Simulation summary

crystal; theory; remark; log10 of the forward rate constant in s⁻¹ (200 °C); log10 of the forward rate constant in s⁻¹ (300 °C); log10 of the forward rate constant in s⁻¹ (400 °C); log10 of the backward rate constant in s⁻¹ (300 °C, per site at unit coverages)
breakdown of Ru(C2H5)(CO) already adsorbed on ruthenium (10-15) into Ru(C2H5)* and CO*; harmonic transition-state theory on rev-vdW-DF2; this method missed its lab check on barriers; 11.6; 11.9; 12.1; 10.1